Calculated properties

* amorphous HfO2 surface with an OH density of 6.7 nm⁻², reaction C2H3O2* + H2 → AcOH + H* at a full inhibitor layer of acetic acid (bound by AcOH + OH* → C2H3O2* + H2O; 6.7 per nm²), 1.19 nm² supercell: r2SCAN+rVV10 (remark: this method missed its lab check on layers' densities and losses; one patch of a glass that a learned potential made) reaction energy to the adsorbed products, relative to the separated reactants 1.87 eV, overall energy change of reaction from isolated reactants to isolated products 2.56 eV, reaction energy for desorption of the gaseous product 0.69 eV
* the reaction TiBr4* + AlH3* → AlH3Br* + TiBr3* on Al-terminated γ-TiAl(110): optB88-vdW//rev-vdW-DF2 (remark: this method puts whole depositions too far uphill; a bond is so stretched that an adsorbate may be little more than its pieces) reaction energy with each species adsorbed separately -0.29 eV
* Ir(hfac)(CO)* → Ir(CO)* + hfac* on the Ir(211) surface, hfac: hexafluoroacetylacetonate: RPBE//rev-vdW-DF2 (remark: this method puts whole depositions too far uphill) reaction energy with each species adsorbed separately -0.86 eV
* hydroxylated m-ZrO2(-111) surface (4.5 bridging OH/nm²), reaction Ru(tmm)(CO)3 → Ru(tmm)(CO)2* + CO (Ru(tmm)(CO)3 = tricarbonyl(trimethylenemethane)ruthenium) at a full inhibitor layer of 3-hexyne (bound by hexyne + H* → C6H11*; 3.0 per nm²), less one molecule per cell,, 1.33 nm² supercell: rev-vdW-DF2//r2SCAN+rVV10 (remark: not checked against measurements; the reference layer relaxed to a lower form; the separated products may be too high) overall energy change of reaction from isolated reactants to isolated products 1.79 eV
* the reaction Ti(NH3)Br2* → Ti(NH2)Br2* + H* on N/Ti-terminated TiN(100): rev-vdW-DF2 (remark: this method puts whole depositions too far uphill) reaction energy with each species adsorbed separately -0.40 eV
* the reaction Ru(cyclo[C(CH(CH3)2)CHCHC(CH2)CHCH])* → Ru* + cyclo[C(CH(CH3)2)CHCHC(CH2)CHCH]* on Ru(0001): rev-vdW-DF2 (remark: this method puts whole depositions too far uphill) reaction energy with each species adsorbed separately -0.38 eV
* reaction W(Cp)* → W* + (Cp)* on W(110): rev-vdW-DF2 (remark: this method puts whole depositions too far uphill) reaction energy with each species adsorbed separately -0.06 eV
* non-crystalline Si3N4, reaction Si-N + NH3 → Si-NH2 + H-N of one molecule with one Si-N bond, for cleavage of one 1.65 Å bond chosen for its low transition- and final-state energies, with attack on Si bound to 4 N and the leaving N bridging 3 Si at 118° and 132° to the cleaved bond: PBE0-D3(BJ) on r2SCAN+rVV10 geometries (remark: the same calculation in r2SCAN+rVV10 missed its lab check on reaction energies; a learned potential made the glass; the attacked bond doesn't fully break) energy of the product minus that of the free molecule plus the empty glass -0.48 eV
* amorphous SiO2 after drying, with exposed, strained Si and a free OH coverage of 1.4 per nm², reaction BuSH → SBu* + H* (by S-H scission, opening one of the surface's Si-O bonds; BuSH = butanethiol), 1.45 nm² supercell: HSE06-D3(BJ)//r2SCAN+rVV10 (remark: not checked against measurements; one patch of a glass that a learned potential made; the slab has a lower form) reaction energy to the adsorbed products, relative to the separated reactants -2.14 eV
* non-crystalline Al2O3, reaction Al-O + CH3OH → Al-OCH3 + H-O of one molecule with one Al-O bond, for cleavage of one 1.73 Å bond selected for a low transition-state energy, where the attacked Al has 4 O neighbors and the departing O has 3 Al neighbors, with angles of 127° and 134° to the bond at that O: r2SCAN on r2SCAN+rVV10 geometries (remark: the same calculation in r2SCAN+rVV10 missed its lab check on reaction energies; a learned potential made the glass; other bonds change too; the search is unsure in glasses with a metal; the attacked bond doesn't fully break; includes a lasting rearrangement of the glass) energy of the product minus that of the free molecule plus the empty glass 1.17 eV
* AlH2–acac bond cleavage in AlH2(acac)*, leaving AlH2* and acac*, on Rh(111), acac: acetylacetonate: rev-vdW-DF2 (remark: this method puts whole depositions too far uphill; a bond is so stretched that an adsorbate may be little more than its pieces) reaction energy with each species adsorbed separately 0.58 eV
* Si(110) surface with all other surface sites capped by H, reaction I* + H* → HI(g) (recombinative desorption) at two bonded surface atoms (Ge-I and Ge-H), 1.25 nm² surface cell: HSE06-D3(BJ)//r2SCAN+rVV10 with a ωB97M-V cluster correction (remark: not checked against measurements) overall reaction energy, products separated 2.57 eV, reaction energy with products still adsorbed 2.06 eV, energy cost of desorbing the gaseous product from the surface 0.51 eV
* CH3N(CH2)CH2* → CH3N(CH)CH2* + H* on Ni(111): r2SCAN+rVV10//rev-vdW-DF2 (remark: not checked against measurements) reaction energy with each species adsorbed separately -0.10 eV
* SiCl2OC(CH3)(CHC(CH3)(O))(a) fragmentation to acac(a) + SiCl2(a) on (011)-oriented IrSi with a terminating layer of Si (axes chosen so that b < a < c), acac: acetylacetonate: rev-vdW-DF2 (remark: not checked against measurements) reaction energy with each species adsorbed separately -0.20 eV
* formation of SiH3SiH2* and HI* from Si2H6* and I* on Si-terminated MoSi2(10-11) (hexagonal phase): rev-vdW-DF2 (remark: not checked against measurements; the surface itself rearranges; a bond is so stretched that an adsorbate may be little more than its pieces) reaction energy with each species adsorbed separately 0.53 eV
* cyclo[CH(CH3)CH2CH2CH2CH2CH2]_ads → cyclo[C(CH3)CH2CH2CH2CH2CH2]_ads + H_ads at the molybdenum (110) surface: rev-vdW-DF2 (remark: not checked against measurements) reaction energy with each species adsorbed separately -0.05 eV
* C–H bond cleavage in adsorbed 1,3-cyclohexadiene to give cyclo[CCHCH2CH2CHCH]* and H* on Co(0001), chd: 1,3-cyclohexadiene: optB88-vdW//rev-vdW-DF2 (remark: not checked against measurements) reaction energy with each species adsorbed separately 0.22 eV
* carbon-doped oxide (SiCOH) with two CH3 for every three Si (amorphous Si27C18O45H54 model), reaction Si-O + HF → Si-F + H-O of one molecule with one Si-O bond, one bond chosen as representative, 1.63 Å long, coordination 3 O + 1 C at the attacked Si and 2 Si at the leaving O, angle at that O 148°: r2SCAN+rVV10 (remark: this method missed its lab check on reaction energies; the glass is a bond-switching model) energy of the product minus that of the free molecule plus the empty glass -0.41 eV
* Nb(110) whose terrace holds 4.9 Cl atoms per nm², etch step *NbO + *Cl → NbOCl(g) (the Nb is an adatom, and takes Cl from the terrace), 1.23 nm² surface cell: r2SCAN+rVV10 (remark: not checked against measurements) ΔE_rxn (to adsorbed products) -0.14 eV
* dissociation of adsorbed Si2H6 into adsorbed SiH3SiH2 and H on the Si-terminated (111) surface of C54-phase TiSi2 with 8.8 preadsorbed Si atoms per nm², surface cell area 1.36 nm²: RPBE//rev-vdW-DF2 (remark: not checked against measurements) reaction energy with each species adsorbed separately -0.55 eV
* reaction HMe-amd* → Me-amd* + H* on Si-terminated CoSi2(111), HMe-amd: N,N'-dimethylacetamidine, Me-amd: N,N'-dimethylacetamidinate: RPBE//rev-vdW-DF2 (remark: not checked against measurements) reaction energy with each species adsorbed separately -0.05 eV
* clean GaN(11-20), reaction In (adatom) + Ga (top layer) → In (top layer) + Ga (adatom) (an adatom's exchange into the top layer), 1.14 nm² cell: HSE06-D3(BJ)//r2SCAN+rVV10 (remark: not checked against measurements) reaction energy (negative = exothermic) 1.34 eV
* Al(N(CH3)3)* → Al* + N(CH3)3* on Al/Co-terminated CoAl(110): RPBE//rev-vdW-DF2 (remark: this method puts whole depositions too far uphill) reaction energy with each species adsorbed separately 0.82 eV
* dissociation of adsorbed CH3CH2CH2CH2 into adsorbed CH3CH2CH2CH and H on the Al/Rh-terminated RhAl(110) surface: rev-vdW-DF2 (remark: not checked against measurements) reaction energy with each species adsorbed separately 0.21 eV